Calculated properties

rhombohedral Al₄HgSb₄S [R3m] by r²SCAN => softest optical mode frequency at q = 0 (negative if unstable) 21.23 cm⁻¹
Ba2LiAuAs2 [P-6m2], -1% biaxial strain in the (10-10) plane by r2SCAN+rVV10 => DOS within ~0.2 eV of E_F 0.021 states/eV per atom, elastic strain energy 1.731 meV/atom, average in-plane stress (tensile positive) -1.037 GPa
rhombohedral Lu₂Se₃ (lutetium(III) selenide) [R3̄c] by PBEsol => static dielectric constant 17.9
rhombohedral PtNa₂I₆ [R3̄], +3% uniaxial strain along [11-20], other dimensions held by rVV10 => elastic strain energy 2.789 meV/atom, uniaxial stress σ (positive in tension) 0.822 GPa
Ti2PdAl3 [R-3m] by PBEsol => formation energy -0.55 eV atom⁻¹
NiAs-type SnIr, +1.5% biaxial strain in the (11-20) plane by r²SCAN => lattice parameter a 4.017 Å, unit cell dimension c 5.714 Å, theoretical density 13.17 g/cc, average nearest-neighbour interatomic distance 2.705 Å, minimum distance from Ir to its nearest neighbors 2.705 Å, maximum first-shell bond length around iridium 2.857 Å [expt.: unstrained SnIr (B8_1, P63/mmc): a = 3.98 Å]
trigonal TiTaN [P3̄m1] by PBEsol => ab-plane ρ × λ 21.20 10⁻¹⁶ Ω m², product of resistivity and electron mean free path along the c direction 18.63 10⁻¹⁶ Ω m², Poisson's ratio (Hill) 0.265, polycrystalline longitudinal sound velocity 6.297 km/s, isotropic aggregate V_S 3.560 km/s, Debye temperature from elastic wave velocities 506.1 K
orthorhombic Pb₃Ge₂Se₂Te₃ [Imm2], on the lattice of Pb3Sn2Se2Te3 by r²SCAN => average nearest-neighbour interatomic distance 2.935 Å, mean bond length between the Ge site and its 6 nearest neighbours 3.143 Å
orthorhombic Pt₄CoFeTa₂ [Cmmm], on the lattice of Ta2FeCoNi4 by LDA => calculated energy band gap 0.00 eV
cubic MoWTa₂ [F4̄3m] by PET-OMAD-S (machine-learned potential) => compression modulus 228 GPa
trigonal Pb₂Cu₂ScCa [P3̄m1], +0.5% biaxial strain in the (0001) plane by HSE06 (remark: without LO-TO splitting) => maximum zone-center phonon frequency (no LO-TO splitting) 211 cm⁻¹
tetragonal Zn₂AuMgSe₄ [I4̄2m], +2.4% biaxial strain in the (001) plane, other dimensions held by r²SCAN => softest optical mode frequency at q = 0 (negative if unstable) 36.10 cm⁻¹
Mo8Pd [I4/mmm], on the lattice of Nb8Pd by SG4 => DOS within ~0.2 eV of E_F 1.041 states/eV per atom
Ti2Pd2GeSi [R3m], +1.2% biaxial strain in the (0001) plane by r²SCAN (remark: doubtful) => static dielectric constant 25.0
orthorhombic VLi₃Se₂Te₂ [Cmm2] by GAM => formation energy -0.56 eV atom⁻¹
tetragonal V₃NbPt₄ [I4/mmm], on the lattice of Co4NbV3 by PBEsol => DOS within ~0.2 eV of E_F 0.621 states/eV per atom
monoclinic Ir₁₀MoTa [C2/m] by OFR2 => DOS within ~0.4 eV of E_F 0.675 states/eV per atom
trigonal SnCoCuAu [P3m1] by HSEsol (remark: without LO-TO splitting) => maximum zone-center phonon frequency (no LO-TO splitting) 276 cm⁻¹
hexagonal PdScP [P6̄2m] by PET-OMat-S (machine-learned potential) => atomic volume 16.1 A^3/atom
tetragonal ZnBeS₂ [P4̄m2], +3% biaxial strain in the (001) plane, other dimensions held by r²SCAN => average nearest-neighbour interatomic distance 2.230 Å, minimum distance from Zn to its nearest neighbors 2.347 Å, maximum first-shell bond length around zinc 2.347 Å
tetragonal AlPt₂Mo₄Nb [P4̄m2] by SOGGA11 => formation energy -0.29 eV atom⁻¹
monoclinic SnGe₃Se₄ [Pm] by r2SCAN+rVV10 => formation energy -0.27 eV atom⁻¹
Zr4C2AsSe [P-6m2] by BEEF-vdW => calculated energy band gap 0.00 eV
ScGaAl2N4 [Pmm2] by WC => electron effective mass m* 0.51 m₀